Calculated properties

NbMo2Se6 [#8] / PET-OMAD-S (machine-learned potential) (remark: doubtful: it includes the strain energy of another functional's geometry) / formation energy: -0.78 eV atom⁻¹
stishovite (SiO2) [#136], (100) surface, 8.4 Å thick / r2SCAN+D3(BJ) / ionization potential: 9.09 eV; vs measured: SiO2 (amorphous): ionisation energy = 9.4 eV